First-principles data

the gas-phase protolysis CuI + CH3CH(CH3)OH → Cu(CH3CH(CH3)O) + HI
functional: ωB97M-V//ωB97X-D3(BJ)
remark: this method missed its lab check on transition metals' reaction enthalpies
reaction enthalpy at 298 K: 162.9 kJ/mol
Gibbs energy of reaction at 100 °C and 1 bar: 168.3 kJ/mol
Gibbs energy of reaction at 200 °C and 1 bar: 170.1 kJ/mol
Gibbs energy of reaction at 300 °C and 1 bar: 171.9 kJ/mol
Gibbs energy of reaction at 400 °C and 1 bar: 173.7 kJ/mol